| Crystal | Symmetry | System | lab value | Method | Remark | Result |
|---|---|---|---|---|---|---|
| gamma-Cd(OH)2 | - | - | Cd(OH)2 (P-3m1): formation enthalpy -560.7 kJ/mol, or -1.162 eV/atom (298 K, precipitate) | r2SCAN | - | formation energy from the elements -1.16 eV atom⁻¹ |
| Pd2Cu | P-3m1 | no spin | - | r2SCAN | - | volumetric mass density 11.00 g/cm3; E_coh per atom 4.09 eV atom⁻¹; electronic density of states at the Fermi level N(EF) 1.07 per eV per atom |
| (01-11)-oriented TaFeIr2Al2 surface | P-3m1 | - | - | r2SCAN | - | electron work function 4.49 eV |
| (010)-oriented CaBeI4 surface | P21/c | - | - | r²SCAN+rVV10 | - | E_surf 0.17 J m⁻² |
| (01-15)-oriented Ag2Al3C surface | P-3m1 | - | - | r2SCAN | - | E_surf 0.96 J m⁻² |
| Na2SiAs2 | Ibam | - | - | r²SCAN+rVV10 | - | atomic volume 23.5 Å³/atom |
| (10-11)-oriented MgNi7Ti4O16 surface | R-3m | - | - | r2SCAN | - | E_surf 1.72 J m⁻² |
| CsAlSb4 | Pnma | - | - | HSE06 | - | computed min. direct gap 0.89 eV; computed SOC-corrected band gap 0.79 eV; volumetric mass density 4.91 g/cm3; formation energy with respect to competing phases -27 meV/atom |
| (100)-oriented LaCoAl surface | C2/m | no spin | - | PBEsol | - | electron work function 3.29 eV |
| Bi2Se3 | P21/m | - | Bi2Se3 (R-3m): cohesive energy 2.62 eV per atom (heats of formation); Bi2Se3 (tetradymite, R-3m): density 7.51 g/cm³ | r²SCAN+rVV10 | - | volumetric mass density 7.46 g/cm3; formation energy with respect to competing phases 45 meV/atom; E_coh per atom 3.03 eV atom⁻¹ |
| (101)-oriented LiTa3Os4 surface | P4/mmm | - | - | r2SCAN | - | E_surf 3.35 J m⁻² |
| Be3B7N7Te3 | P-1 | - | - | r2SCAN | - | net magnetization 0.00 μ_B/atom |
| ZrSb2 | P4/nmm | - | - | r²SCAN+rVV10 | - | net magnetization 0.00 μ_B/atom |
| Lu12BeZr10O38(SO4) | Cm | - | - | r2SCAN | - | volumetric mass density 6.13 g/cm3; E_coh per atom 7.06 eV atom⁻¹ |
| Zr4GaSn3Po4 | P-42m | - | - | r2SCAN | - | net magnetization 0.00 μ_B/atom |
| (31-2)-oriented Sc4ZrN4 surface | C2/m | - | - | r2SCAN | - | electron work function 2.48 eV |
| Sc3As | Cmcm | - | - | r2SCAN | - | K0 75 GPa |
| SnSbTe3 | P21/m | - | - | RPBE | on (001) | areal double-layer capacitance Cdl from DFT-RPBE 13.3 μF/cm²; potential of zero charge (RPBE) 0.03 V |
| AgAlI3Br | Pnma | - | - | r²SCAN+rVV10 | - | volumetric mass density 4.39 g/cm3; formation energy with respect to competing phases 20 meV/atom; E_coh per atom 2.82 eV atom⁻¹ |
| GaAl2N3 | Imm2 | - | - | r2SCAN | - | formation energy from the elements -1.29 eV atom⁻¹ |
| (10-11)-oriented Zr6SiBr12 surface | R-3 | - | - | the study of adsorption in HSE06+D4 (starting from r²SCAN+rVV10's structures) | - | adsorption energy ΔE_H calculated with HSE06+D4 -0.61 eV |
| KHf2Sb2O | P4/mbm | - | - | r2SCAN | - | K0 40 GPa |
| LuWO4 | P2/c | - | - | r²SCAN+U | - | energy to create one oxygen vacancy on a crystal facet 5.10 eV |
| Y2ScSi2 | Immm | - | - | r2SCAN | - | site magnetic moment (max.) 0.28 Bohr magnetons; saturation magnetisation μ_0M_s 0.00 T; absolute DOS spin polarization at EF 0.00 %; energy of the lowest non-ferromagnetic order relative to the ferromagnetic state -54 meV per magnetic atom |